DFT (PBEsol) predicts that ordered Ga0.8Al0.2N [I-4, No. 82] has a unit cell dimension a of 7.071 Å, a lattice constant c of 4.473 Å, a density of 5.583 g/cc, an average nearest-neighbor distance ⟨d_NN⟩ of 1.918 Å and a min. internuclear distance of 1.892 Å.
rev-vdW-DF2 predicts that Si incorporated on the Sb sublattice (next to 2 Se and 4 Te) in ordered Sb2Se0.5Te2.5 [C2/m, No. 12] (12.5% Si substitution) has a unit cell dimension a of 20.43 Å, a unit-cell edge length b of 4.214 Å, a lattice constant c of 7.256 Å, an average distance from the dopant site to its 6 nearest neighbors of 2.928 Å and a relative change in mean atomic volume of -2.396 %.